Calculated properties

According to r2SCAN+rVV10, Ag3InTiTe4 (P-43m, cubic) has an electron density of states mass of 6.1 m_e, an effective density of conduction states at 300 K of 3.8e+20 per cm³, a distance to the next conduction band of 0.16 eV, a hole mass of 1.0 m_e, a hole density of states mass of 2.5 m_e and an effective density of valence states at 300 K of 1e+20 per cm³.
According to r2SCAN+rVV10, Li6PbI8 (Fm-3m, cubic) has an electron density of states mass of 1.2 m_e, an effective density of conduction states at 300 K of 3.1e+19 per cm³, a distance to the next conduction band of 0.81 eV, a hole mass of 1.3 m_e, a hole density of states mass of 4.8 m_e and an effective density of valence states at 300 K of 2.6e+20 per cm³.
According to r2SCAN, K4LaPu3O12 (I4/mmm, tetragonal) has an electron density of states mass of 5.3 m_e, an effective density of conduction states at 300 K of 3.1e+20 per cm³, a distance to the next conduction band of its spin of 0.05 eV, a distance to the conduction bottom of the other spin of 0.15 eV, a hole mass of 3.9 m_e and a hole density of states mass of 4.9 m_e.
At the r2SCAN level, ordered K1.5Li0.5CdH4 (P-3m1, trigonal) shows an electron density of states mass of 0.87 m_e, an effective density of conduction states at 300 K of 2.1e+19 per cm³, a distance to the next conduction band of 0.98 eV, a hole mass of 1.7 m_e, a hole density of states mass of 6.1 m_e and an effective density of valence states at 300 K of 3.8e+20 per cm³.
According to r2SCAN, LiLa2AgO2Se2 (P-4m2, tetragonal) has an electron density of states mass of 0.35 m_e, an effective density of conduction states at 300 K of 5.2e+18 per cm³, a distance to the next conduction band of 0.41 eV, a hole mass of 0.77 m_e, a hole density of states mass of 1.8 m_e and an effective density of valence states at 300 K of 6e+19 per cm³.
At the r2SCAN+rVV10 level, Cs3BP2 (C2/c, monoclinic) shows an electron density of states mass of 1.2 m_e, an effective density of conduction states at 300 K of 3.4e+19 per cm³, a distance to the next conduction band of 0.25 eV, a hole mass of 3.8 m_e, a hole density of states mass of 8.3 m_e and an effective density of valence states at 300 K of 6e+20 per cm³.
At the r2SCAN+rVV10 level, K3Bi3NpS8 (R-3m) shows an electron density of states mass of 12 m_e, an effective density of conduction states at 300 K of 1.1e+21 per cm³, a distance to the next conduction band of its spin of 0.00 eV, a hole mass of 2.2 m_e, a hole density of states mass of 4.0 m_e and an effective density of valence states at 300 K of 2e+20 per cm³.
According to r2SCAN+U, BaCaTiF7 (P21/c) has an electron density of states mass of 28 m_e, an effective density of conduction states at 300 K of 3.7e+21 per cm³, a distance to the next conduction band of its spin of 0.00 eV, a distance to the conduction bottom of the other spin of 0.64 eV, a hole density of states mass of 20 m_e and an effective density of valence states at 300 K of 2.2e+21 per cm³.
According to r2SCAN+U, Rb3UO4 (Cmmm, orthorhombic) has an electron density of states mass of 0.84 m_e, an effective density of conduction states at 300 K of 1.9e+19 per cm³, a distance to the next conduction band of its spin of 0.25 eV, a hole density of states mass of 28 m_e, an effective density of valence states at 300 K of 3.8e+21 per cm³ and a distance to the next valence band of its spin of 1.12 eV.
According to r2SCAN+rVV10, CsH3PO3F (P2_1/c, monoclinic) has an electron density of states mass of 2.0 m_e, an effective density of conduction states at 300 K of 7.3e+19 per cm³, a distance to the next conduction band of 0.00 eV, a hole mass of 15 m_e, a hole density of states mass of 15 m_e and an effective density of valence states at 300 K of 1.4e+21 per cm³.
At the r2SCAN+rVV10 level, PtCOCl2 (P42/m) shows an electron density of states mass of 5.1 m_e, an effective density of conduction states at 300 K of 2.9e+20 per cm³, a distance to the next conduction band of 0.00 eV, a hole mass of 3.2 m_e, a hole density of states mass of 5.4 m_e and an effective density of valence states at 300 K of 3.2e+20 per cm³.
According to r2SCAN, CaPd(BO3)2 (R-3) has an electron density of states mass of 11 m_e, an effective density of conduction states at 300 K of 9.3e+20 per cm³, a distance to the next conduction band of 0.17 eV, a hole mass of 2.4 m_e, a hole density of states mass of 8.2 m_e and an effective density of valence states at 300 K of 5.9e+20 per cm³.